Simulation summary

At the r2SCAN level, MnPdAuIn (space group F-43m) shows a plasma frequency of 7.35 eV, a rms Fermi velocity of 9.90 ×10⁵ m/s, a resistivity times mean free path of 9.43 ×10⁻¹⁶ Ω m² and a spin polarisation of current of 30 %. At the r2SCAN level, Sc4MgZn5 (space group P4/mmm) shows a plasma frequency of 3.68 eV, a rms Fermi velocity of 3.82 ×10⁵ m/s, a resistivity times mean free path of 15.6 ×10⁻¹⁶ Ω m², a lowest plasma frequency of 3.16 eV, a highest plasma frequency of 3.91 eV and a resistivity times mean free path along best axis of 13.9 ×10⁻¹⁶ Ω m². At the r2SCAN level, Zr4IrCu (space group I422) shows a plasma frequency of 2.55 eV, a rms Fermi velocity of 2.14 ×10⁵ m/s, a resistivity times mean free path of 18.2 ×10⁻¹⁶ Ω m², a lowest plasma frequency of 2.41 eV, a highest plasma frequency of 2.81 eV and a resistivity times mean free path along best axis of 15.9 ×10⁻¹⁶ Ω m². At the r2SCAN level, MgRhIrO6 (space group P-31c) shows a plasma frequency of 2.01 eV, a rms Fermi velocity of 1.77 ×10⁵ m/s, a resistivity times mean free path of 22.7 ×10⁻¹⁶ Ω m², a lowest plasma frequency of 2.00 eV, a highest plasma frequency of 2.04 eV and a resistivity times mean free path along best axis of 22.5 ×10⁻¹⁶ Ω m². At the r2SCAN level, Ca3Cu2Sn3 (space group Cmcm) shows a plasma frequency of 3.48 eV, a rms Fermi velocity of 5.67 ×10⁵ m/s, a resistivity times mean free path of 23.9 ×10⁻¹⁶ Ω m², a lowest plasma frequency of 2.79 eV, a highest plasma frequency of 4.27 eV and a resistivity times mean free path along best axis of 15.2 ×10⁻¹⁶ Ω m². According to r2SCAN, Ba7Au4P (space group Cm) has a plasma frequency of 1.46 eV, a rms Fermi velocity of 2.05 ×10⁵ m/s, a resistivity times mean free path of 50.5 ×10⁻¹⁶ Ω m², a lowest plasma frequency of 1.05 eV, a highest plasma frequency of 1.64 eV and a resistivity times mean free path along best axis of 40.7 ×10⁻¹⁶ Ω m². At the r2SCAN+rVV10 level, YAgTe2 (space group Amm2) shows a plasma frequency of 2.72 eV, a rms Fermi velocity of 6.68 ×10⁵ m/s, a resistivity times mean free path of 47.2 ×10⁻¹⁶ Ω m², a lowest plasma frequency of 0.43 eV, a highest plasma frequency of 3.33 eV and a resistivity times mean free path along best axis of 31.0 ×10⁻¹⁶ Ω m². According to r2SCAN, La2VRh3As4 (space group P-4m2) has a plasma frequency of 3.11 eV, a rms Fermi velocity of 4.26 ×10⁵ m/s, a resistivity times mean free path of 23.8 ×10⁻¹⁶ Ω m², a lowest plasma frequency of 1.48 eV, a highest plasma frequency of 3.66 eV and a resistivity times mean free path along best axis of 17.7 ×10⁻¹⁶ Ω m². At the r2SCAN level, Sr2Cu4SnGe3 (space group P-4m2) shows a plasma frequency of 5.40 eV, a rms Fermi velocity of 7.62 ×10⁵ m/s, a resistivity times mean free path of 13.1 ×10⁻¹⁶ Ω m², a lowest plasma frequency of 4.60 eV, a highest plasma frequency of 5.77 eV and a resistivity times mean free path along best axis of 11.4 ×10⁻¹⁶ Ω m². According to r2SCAN, La5Ir3In2 (space group I213) has a plasma frequency of 1.69 eV, a rms Fermi velocity of 1.57 ×10⁵ m/s and a resistivity times mean free path of 29.7 ×10⁻¹⁶ Ω m². At the r2SCAN level, Zr6Ir2N (space group P21/c) shows a plasma frequency of 1.70 eV, a rms Fermi velocity of 1.72 ×10⁵ m/s, a resistivity times mean free path of 32.0 ×10⁻¹⁶ Ω m², a lowest plasma frequency of 1.53 eV, a highest plasma frequency of 1.92 eV and a resistivity times mean free path along best axis of 26.4 ×10⁻¹⁶ Ω m². According to r2SCAN+rVV10, BaCaBi3 (space group Pnna) has a plasma frequency of 2.37 eV, a rms Fermi velocity of 5.43 ×10⁵ m/s, a resistivity times mean free path of 50.9 ×10⁻¹⁶ Ω m², a lowest plasma frequency of 1.59 eV, a highest plasma frequency of 2.93 eV and a resistivity times mean free path along best axis of 35.4 ×10⁻¹⁶ Ω m². At the r2SCAN level, MnNiRh6 (space group P4/mmm) shows a plasma frequency of 4.92 eV, a rms Fermi velocity of 3.18 ×10⁵ m/s, a resistivity times mean free path of 7.41 ×10⁻¹⁶ Ω m², a lowest plasma frequency of 4.54 eV, a highest plasma frequency of 5.10 eV and a resistivity times mean free path along best axis of 6.99 ×10⁻¹⁶ Ω m². According to r2SCAN, La2Ir4Sn3Ge (space group P-4m2) has a plasma frequency of 3.50 eV, a rms Fermi velocity of 4.33 ×10⁵ m/s, a resistivity times mean free path of 18.7 ×10⁻¹⁶ Ω m², a lowest plasma frequency of 1.87 eV, a highest plasma frequency of 4.08 eV and a resistivity times mean free path along best axis of 14.0 ×10⁻¹⁶ Ω m². At the r2SCAN level, Sc2Ta4Zn3C3 (space group C2/c) shows a plasma frequency of 2.42 eV, a rms Fermi velocity of 2.88 ×10⁵ m/s, a resistivity times mean free path of 26.5 ×10⁻¹⁶ Ω m², a lowest plasma frequency of 2.13 eV, a highest plasma frequency of 2.84 eV and a resistivity times mean free path along best axis of 20.4 ×10⁻¹⁶ Ω m². At the r2SCAN level, Pd4PtAg3 (space group C2/m) shows a plasma frequency of 4.88 eV, a rms Fermi velocity of 3.77 ×10⁵ m/s, a resistivity times mean free path of 9.68 ×10⁻¹⁶ Ω m², a lowest plasma frequency of 4.56 eV, a highest plasma frequency of 5.11 eV and a resistivity times mean free path along best axis of 8.67 ×10⁻¹⁶ Ω m². At the r2SCAN level, Sc2Pt2Ga (space group Immm) shows a plasma frequency of 4.25 eV, a rms Fermi velocity of 4.96 ×10⁵ m/s, a resistivity times mean free path of 15.2 ×10⁻¹⁶ Ω m², a lowest plasma frequency of 2.41 eV, a highest plasma frequency of 5.58 eV and a resistivity times mean free path along best axis of 10.3 ×10⁻¹⁶ Ω m². At the r2SCAN level, K2PuZrS4 (space group P2/m) shows a plasma frequency of 1.39 eV, a rms Fermi velocity of 2.18 ×10⁵ m/s, a resistivity times mean free path of 62.8 ×10⁻¹⁶ Ω m², a lowest plasma frequency of 0.14 eV, a highest plasma frequency of 1.89 eV and a resistivity times mean free path along best axis of 34.1 ×10⁻¹⁶ Ω m². According to r2SCAN, Pd3AgAu4 (space group C2/m) has a plasma frequency of 5.95 eV, a rms Fermi velocity of 8.35 ×10⁵ m/s, a resistivity times mean free path of 12.5 ×10⁻¹⁶ Ω m², a lowest plasma frequency of 4.89 eV, a highest plasma frequency of 6.55 eV and a resistivity times mean free path along best axis of 9.41 ×10⁻¹⁶ Ω m². According to r2SCAN, La3Mg2Pt3 (space group P63/mcm) has a plasma frequency of 2.48 eV, a rms Fermi velocity of 2.83 ×10⁵ m/s, a resistivity times mean free path of 25.6 ×10⁻¹⁶ Ω m², a lowest plasma frequency of 2.45 eV, a highest plasma frequency of 2.54 eV and a resistivity times mean free path along best axis of 25.0 ×10⁻¹⁶ Ω m². At the r2SCAN level, Zr6CoCu (space group I4/mmm) shows a plasma frequency of 3.55 eV, a rms Fermi velocity of 3.75 ×10⁵ m/s, a resistivity times mean free path of 15.8 ×10⁻¹⁶ Ω m², a lowest plasma frequency of 2.94 eV, a highest plasma frequency of 3.82 eV and a resistivity times mean free path along best axis of 13.8 ×10⁻¹⁶ Ω m². According to r2SCAN, VCr2C2 (space group Cmcm) has a plasma frequency of 2.61 eV, a rms Fermi velocity of 2.04 ×10⁵ m/s, a resistivity times mean free path of 15.8 ×10⁻¹⁶ Ω m², a lowest plasma frequency of 2.16 eV, a highest plasma frequency of 3.23 eV and a resistivity times mean free path along best axis of 11.1 ×10⁻¹⁶ Ω m². At the r2SCAN level, CeIrPtSi2 (space group P4/nmm) shows a plasma frequency of 2.80 eV, a rms Fermi velocity of 3.55 ×10⁵ m/s, a resistivity times mean free path of 24.9 ×10⁻¹⁶ Ω m², a lowest plasma frequency of 1.77 eV, a highest plasma frequency of 3.19 eV and a resistivity times mean free path along best axis of 19.6 ×10⁻¹⁶ Ω m². According to r2SCAN, TiMnGa2 (space group P4/mmm) has a plasma frequency of 4.29 eV, a rms Fermi velocity of 4.15 ×10⁵ m/s, a resistivity times mean free path of 12.3 ×10⁻¹⁶ Ω m², a lowest plasma frequency of 4.28 eV, a highest plasma frequency of 4.31 eV and a resistivity times mean free path along best axis of 11.8 ×10⁻¹⁶ Ω m².